Computed values

orthorhombic Ca2CdZnSe4 (calcium cadmium zinc selenide) (Amm2); r²SCAN+D4; electron effective mass 0.22 mₑ
orthorhombic CdSnO3 (cadmium tin oxide) (Cmcm); HSE; frequency of the lowest Γ-point optical mode (negative values denote imaginary frequencies) 69.74 cm-1
tetragonal Ga3PAs2 (I-4m2), +2.4% biaxial strain in the (001) plane; PBE0; calculated bandgap energy 1.90 eV
cubic intermetallic TaHfWMo (F-43m); LDA; formation energy -0.05 eV atom⁻¹
tetragonal Y2RuSi2 (yttrium ruthenium silicide) (P4/mbm); GGA-PBEsol; formation energy -0.82 eV atom⁻¹
trigonal SiGeS2Se2 (P-3m1); rVV10; atomic volume 21.3 Å³ per atom
tetragonal HfGe5N8 (I-4); MS-PBEl (remark: doubtful); m_h* (harmonic average over directions) 1.016 mₑ
hexagonal Sn2PbSi (tin lead silicide) (P-6m2); LDA; frequency of the lowest Γ-point optical mode (negative values denote imaginary frequencies) 23.27 cm-1
monoclinic Zn5NiO6 (zinc nickel oxide) (C2/m), +3% shear strain between [100] and [010]; M08-HX; magnetization M 0.17 μB per atom
Pb2TiS3Se3 (P3m1), on the lattice of Sn2TiS3Se3; LDA; electronic DOS in a window of about ±0.2 eV centered on the Fermi energy 0.291 states/eV per atom
orthorhombic YNiB2 (yttrium nickel boride) (Amm2), +2.25% uniaxial strain along [100], other dimensions held; HSE; frequency of the lowest Γ-point optical mode (negative values denote imaginary frequencies) 138.1 cm-1
trigonal AlB2P3 (P3m1), -0.75% uniaxial strain along [0001]; GGA-PBEsol; strain energy 0.777 meV atom⁻¹; uniaxial tensile stress (negative in compression) -2.319 GPa